AgCdInS3 (space group Cm), holes | HSE06 + SOC | absolute Seebeck coefficient S(T = 600 K) at doping level N = 1e+18 cm⁻³ 643 μV K⁻¹ | absolute Seebeck coefficient S(T = 600 K) at doping level N = 1e+19 cm⁻³ 445 μV K⁻¹ | absolute Seebeck coefficient S(T = 600 K) at doping level N = 1e+20 cm⁻³ 247 μV K⁻¹ | absolute Seebeck coefficient S(T = 600 K) at doping level N = 1e+21 cm⁻³ 70 μV K⁻¹
CuGaCl4 (space group P-42c), electron transport | r²SCAN + SOC | absolute Seebeck coefficient S(T = 600 K) at doping level N = 1e+18 cm⁻³ -499 μV K⁻¹ | absolute Seebeck coefficient S(T = 600 K) at doping level N = 1e+19 cm⁻³ -303 μV K⁻¹ | absolute Seebeck coefficient S(T = 600 K) at doping level N = 1e+20 cm⁻³ -129 μV K⁻¹
BaTiGe2O7 (space group C2), electron transport | r²SCAN + SOC (remark: The electrons are so heavy that they may hop rather than move in bands, which the calculation assumes) | absolute Seebeck coefficient S(T = 600 K) at doping level N = 1e+18 cm⁻³ -803 μV K⁻¹ | absolute Seebeck coefficient S(T = 600 K) at doping level N = 1e+19 cm⁻³ -605 μV K⁻¹ | absolute Seebeck coefficient S(T = 600 K) at doping level N = 1e+20 cm⁻³ -406 μV K⁻¹ | absolute Seebeck coefficient S(T = 600 K) at doping level N = 1e+21 cm⁻³ -203 μV K⁻¹
Rb2HgO2 (space group I4/mmm), electron transport | HSE06 + SOC | absolute Seebeck coefficient S(T = 600 K) at doping level N = 1e+18 cm⁻³ -708 μV K⁻¹ | absolute Seebeck coefficient S(T = 600 K) at doping level N = 1e+19 cm⁻³ -509 μV K⁻¹ | absolute Seebeck coefficient S(T = 600 K) at doping level N = 1e+20 cm⁻³ -312 μV K⁻¹ | absolute Seebeck coefficient S(T = 600 K) at doping level N = 1e+21 cm⁻³ -127 μV K⁻¹
Ba5OSe4 (space group I4), electron transport | HSE06 + SOC | absolute Seebeck coefficient S(T = 600 K) at doping level N = 1e+18 cm⁻³ -605 μV K⁻¹ | absolute Seebeck coefficient S(T = 600 K) at doping level N = 1e+19 cm⁻³ -408 μV K⁻¹ | absolute Seebeck coefficient S(T = 600 K) at doping level N = 1e+20 cm⁻³ -219 μV K⁻¹ | absolute Seebeck coefficient S(T = 600 K) at doping level N = 1e+21 cm⁻³ -67 μV K⁻¹
scheelite-type HfSiO4 (space group I41/a), electron transport | r²SCAN + SOC (remark: The electrons are so heavy that they may hop rather than move in bands, which the calculation assumes) | absolute Seebeck coefficient S(T = 600 K) at doping level N = 1e+18 cm⁻³ -843 μV K⁻¹ | absolute Seebeck coefficient S(T = 600 K) at doping level N = 1e+19 cm⁻³ -644 μV K⁻¹ | absolute Seebeck coefficient S(T = 600 K) at doping level N = 1e+20 cm⁻³ -446 μV K⁻¹ | absolute Seebeck coefficient S(T = 600 K) at doping level N = 1e+21 cm⁻³ -247 μV K⁻¹
pyroxene-type BiGaO3, electron transport | HSE06 + SOC | absolute Seebeck coefficient S(T = 600 K) at doping level N = 1e+18 cm⁻³ -461 μV K⁻¹ | absolute Seebeck coefficient S(T = 600 K) at doping level N = 1e+19 cm⁻³ -267 μV K⁻¹ | absolute Seebeck coefficient S(T = 600 K) at doping level N = 1e+20 cm⁻³ -103 μV K⁻¹
BaY2MgO5 (space group Immm), electron transport | HSE06 + SOC | absolute Seebeck coefficient S(T = 600 K) at doping level N = 1e+18 cm⁻³ -548 μV K⁻¹ | absolute Seebeck coefficient S(T = 600 K) at doping level N = 1e+19 cm⁻³ -352 μV K⁻¹ | absolute Seebeck coefficient S(T = 600 K) at doping level N = 1e+20 cm⁻³ -168 μV K⁻¹ | absolute Seebeck coefficient S(T = 600 K) at doping level N = 1e+21 cm⁻³ -56 μV K⁻¹